DFT results

Compound & Space group & Case & Functional & Remark & Result \\
\hline
TiZrTe$_6$ & P$\bar{1}$, no. 2 & - & HSE06+D3(BJ) & doubtful: it includes the strain energy of another functional's geometry & mixing energy relative to ZrTe$_3$ and TiTe$_3$ in the P21/m structure 10.53 meV/atom \\
Pd$_2$BaPAs & I4/mmm, no. 139 & neutral vacant P site, 30-atom cell & mBEEF & - & DOS within ~0.4 eV of E$_F$ 0.361 states/eV per atom \\
SrCl$_4$ & P$\bar{1}$, no. 2 & I dopant on a Cl site (site 3 of 4), 1 in 24 & r²SCAN & doubtful & cell parameter along the b axis 7.969 Å; cell length c 7.905 Å \\
MgTi4N5 & Immm & (001) surface, 7.5 Å film & HSE06 & - & calculated band-gap energy 0.00 eV \\
Ir$_3$Mn & P$\bar{6}$m2, no. 187 & Cu dopant on a Mn site, 1 in 9 & HSE06 & - & ΔE$_{sub}$ -0.40 eV \\
Zn$_3$CuSr & Cmcm, no. 63 & - & PBEsol & without LO-TO splitting & maximum zone-center phonon frequency (no LO-TO splitting) 206 cm-1 \\
anti-Ruddlesden–Popper Bi$_2$Ca$_4$O & - & neutral vacant Ca site (14-fold site), 35-atom cell, from the pure elements & AM05 & doubtful: it includes the strain energy of another functional's geometry & formation energy E$_f$ 3.32 eV \\
AlZnMg$_3$ & C2/m, no. 12 & (110) surface, 8.3 Å film & r²SCAN & - & average distance from each atom to its closest neighbor 2.793 Å; slab thickness between the outermost nuclei 8.295 Å; shortest nearest-neighbor distance 2.694 Å \\
Au$_3$Pd & Pmm2, no. 25 & - & optPBE-vdW & - & DOS within ~0.4 eV of E$_F$ 0.377 states/eV per atom \\
Mo$_2$V$_3$ZrN$_6$ & P3m1, no. 156 & - & LDA & - & DOS within ~0.4 eV of E$_F$ 0.525 states/eV per atom \\
SnIrSc & P$\bar{6}$2m, no. 189 & (10$\bar{1}$0) surface, 13.0 Å film & PET-MAD-S 1.6 (machine-learned potential) & - & specific surface energy 1.69 J/m^2 \\
NiNbSi & Pnma, no. 62 & (001) surface, 3.5 Å film & PBEsol & - & DOS within ~0.2 eV of E$_F$ 0.828 states/eV per atom \\
AlPd$_{14}$V & P4/mmm, no. 123 & neutral vacant Pd site (site 2 of 5), 32-atom cell, from the pure elements & PBEsol & - & formation energy E$_f$ 1.58 eV \\
CoCu$_2$Sr$_2$O$_2$Se$_2$ & I4/mmm, no. 139 & Mg dopant on a Cu site, 1 in 8 & r²SCAN & - & DOS within ~0.4 eV of E$_F$ 0.135 states/eV per atom; spin polarisation of the electronic states near the Fermi level -47.16 %; total magnetization of the cell 8.139 μB; largest on-site spin moment 2.355 μB \\
AlPd$_2$Sr & P6$_3$/mmc, no. 194 & - & PBEsol & - & formation enthalpy -0.72 eV per atom \\
MgCaGe & Pnma, no. 62 & - & MS-PBEl & doubtful: it includes the strain energy of another functional's geometry & formation enthalpy -0.55 eV per atom \\
Cd2Hg2Se3Te & P3m1 & neutral Hg-on-Cd antisite (next to 1 Se and 3 Te), 32-atom cell, from the pure elements & LDA & doubtful: it includes the strain energy of another functional's geometry & formation energy E$_f$ 0.39 eV \\
Ti2CrIr & P4/mmm & - & PBEsol+DMFT & - & highest long-lived on-site d-electron moment in the paramagnetic (PM) phase 0.617 μB; largest equal-time local magnetic moment of any d shell 2.087 μB \\
TlBr & P6$_3$/mmc, no. 194 & (11$\bar{2}$0) surface, 11.2 Å film & r2SCAN+rVV10+SOC & - & specific surface energy 0.24 J/m^2 \\
CrLi$_2$NaO$_4$ & I$\bar{4}$2m, no. 121 & (100) surface, 12.5 Å film & PBEsol & - & net spin moment 0.12 μB/atom \\
TiMo2Al2 & P4/mbm & (100) surface, 13.5 Å film & r²SCAN & - & DOS within ~0.2 eV of E$_F$ 0.570 states/eV per atom \\
HfBaS$_3$ & Cmcm, no. 63 & - & r²SCAN & - & calculated widest gap in the density of states around E$_F$ 0.775 eV; calculated energy gap between occupied and unoccupied states 0.775 eV \\
GaPd$_2$Y & Pnma, no. 62 & (001) surface, 8.3 Å film & r²SCAN & - & work function φ 3.74 eV \\
Au$_2$La$_3$Si$_4$ & C2/m, no. 12 & (010) surface, 6.4 Å film & PBEsol & - & specific surface energy 1.33 J/m^2 \\